According to GGA-PBE, CdZnSeTe in P3m1 has a volume of 29 Å³/atom. According to GGA-PBEsol, L10 FePd in P4/mmm (spins alternating (100) planes) has a net magnetic moment of 0.0 μB/atom. In the lab, FePd (disordered fcc, Fm-3m) shows a saturation moment per atom of 1.5 μB (298 K, atomically disordered). According to GGA-PBEsol, PbSiS3 in R3c (+2% uniaxial strain along [0001], other dimensions held) has an energy relative to the unstrained cell of 0.639 meV/atom and a uniaxial stress, positive in tension of 0.420 GPa. According to PBE+D3(BJ), BiSbSeTe2 in R3m, #160 has a lowest optical phonon at the zone centre (negative if imaginary) of 45.38 cm⁻¹. At the GGA-PBEsol level, ErHfC4 in Pmmm, #47 (+1.5% (010) biaxial strain) shows a lattice constant a of 2.746 Å, a lattice constant b of 3.598 Å, a lattice constant c of 6.227 Å, a density of 10.63 g/cm³, a mean distance to the nearest neighbour of 1.901 Å and a shortest distance from Hf to its first shell of neighbours of 2.379 Å. According to revPBE+D3(BJ), AlBNP in P-6m2, #187 has a formation energy of -0.4 eV/atom. According to MACE-MPA-0 (machine-learned potential), Mn2VNbO6 in R3, #146 (remark: not the ground state) has an elastic constant C11 of 207.8 GPa, an elastic constant C12 of 179.3 GPa, an elastic constant C13 of 97.18 GPa, an elastic constant C33 of 162.3 GPa and an elastic constant C44 of -152.8 GPa. According to SevenNet-l3i5 (machine-learned potential), RuIr2NbO8 in Imm2, #44 has a formation energy of -1.3 eV/atom. According to GGA-PBEsol, TiTaO4 in P-4m2 has a density of states within about 0.2 eV of the Fermi level of 0.730 states/eV per atom, a spin polarisation near the Fermi level of 81.68 % and a largest spin moment on one atom of 0.521 μB. According to GGA-PBEsol, HfZr2TiS8 in P-4m2, #115 has a hole mass (harmonic mean over directions) of 0.273 m_e. According to r2SCAN meta-GGA, hcp Zn has a lattice constant a of 2.592 Å, a lattice constant c of 5.034 Å, a density of 7.415 g/cm³, a mean distance to the nearest neighbour of 2.592 Å, a shortest distance from Zn to its first shell of neighbours of 2.592 Å and a longest distance from Zn to its first shell of neighbours of 2.592 Å. Experimentally, it has a = 2.665, c = 4.947 Å (293 K) and a density of 7.1 g/cm³ (hcp, 298 K). At the r2SCAN meta-GGA level, Pb3SeO6 in Cmcm, #63 (at the lattice parameters of Pb3SO6) shows a mean electron effective mass of 0.49 m_e. According to PET-OMAD-S (machine-learned potential), Ga8P5Bi2Sb in R3m, #160 has a formation energy of -0.2 eV/atom. At the r2SCAN+SOC level, WMo3N4 in P63mc (at 2.5 GPa) shows a volume of 10 Å³/atom. According to MS2, Hf3Zr3SiC2N3 in Cm, #8 has a density of states within about 0.4 eV of the Fermi level of 0.267 states/eV per atom. At the WC level, FePtNi2 in Pmmm (remark: doubtful: it includes the strain energy of another functional's geometry) shows a formation energy of -0.1 eV/atom. At the r2SCAN meta-GGA level, VSSe in P-6m2, #187 (at the lattice parameters of MoSSe) shows a density of states within about 0.2 eV of the Fermi level of 0.206 states/eV per atom, a spin polarisation near the Fermi level of -10.86 % and a largest spin moment on one atom of 1.007 μB. According to WC, BaSiN2 in P3m1, #156 (remark: doubtful: it includes the strain energy of another functional's geometry) has a formation energy of -0.4 eV/atom. At the r2SCAN meta-GGA level, MgFBr in P63/mmc, #194 (+2.4% axial strain in the [1-100] direction) shows a mean transverse strain of -1.123 %. At the DFT-LDA level, BaPI in Cc, #9 (+2.4% (100) biaxial strain) (remark: doubtful: the gap is so narrow that the bands may be crossed or inverted) shows a computed band gap of 0.1 eV. At the GGA-PBE level, Cd2SO in P4/mmm (+1% biaxial strain in the (110) plane) shows a density of states within about 0.2 eV of the Fermi level of 0.014 states/eV per atom, an energy relative to the unstrained cell of 1.348 meV/atom and a mean in-plane stress, positive in tension of 1.335 GPa. According to PET-OMat-S (machine-learned potential), Y4S3Te3 in R3m (remark: doubtful: it includes the strain energy of another functional's geometry) has a formation energy of -1.6 eV/atom. At the rev-vdW-DF2 level, MoSn2S6 in C2/m (-2.4% biaxial strain in the (001) plane) shows a density of states within about 0.2 eV of the Fermi level of 0.423 states/eV per atom, a spin polarisation near the Fermi level of 32.75 %, a largest spin moment on one atom of 0.485 μB, an energy relative to the unstrained cell of 8.191 meV/atom and a mean in-plane stress, positive in tension of -2.576 GPa. At the PBE+D3(BJ) level, ScNbSe4 in P-6m2, #187 (remark: without LO-TO splitting) shows a highest zone-center phonon frequency of 280 cm-1.